Calculated properties

We ran DFT-PBE on SnWO5 (Pm, no. 6) (+2.25% biaxial strain in (010), no Poisson relaxation) and found that its energy difference ΔE with respect to the unstrained lattice is 11.12 meV/atom and its average in-plane stress (tensile positive) is 5.419 GPa.
When Zn2SnGeO6 (R3, no. 146) (ε_biax = -0.75% in the (0001) plane) is calculated with DFT (r2SCAN) (remark: doubtful: it includes the strain energy of another functional's geometry), the energy difference ΔE with respect to the unstrained lattice is -4.167 meV/atom.